DFT results

interstitial C atom beneath the Al3Ti(110) surface with Al termination, 1.4 C atoms/nm², most stable site up to 2.15 Å deep
functional: rev-vdW-DF2
C vibrational frequency (lowest of three modes, frozen lattice): 423 cm^-1
frequency ν of the second stiffest of the three localized C modes with the host held fixed: 601 cm^-1
vibrational wavenumber of C in the frozen host (highest of its three modes): 642 cm^-1